DFT results

- O-transfer step from adsorbed CH3CO to the Ru(10-11) surface, CH3CO* → CH3C* + O*: harmonic transition-state theory on RPBE//rev-vdW-DF2 base-10 logarithm of the forward reaction rate constant in s⁻¹ at 200 °C 7.3, base-10 logarithm of the forward reaction rate constant in s⁻¹ at 300 °C 8.3, base-10 logarithm of the forward reaction rate constant in s⁻¹ at 400 °C 9.0, 300 °C reverse rate constant per site at unit coverages, log10(k/s⁻¹) -2.5